## MgIn2SeSTe2 (P1, #1)
LDA results
electron effective mass: 0.14 electron masses

## RbKAuSb (P2_1/m, #11)
r2SCAN results
theoretical smallest direct gap: 1.218 eV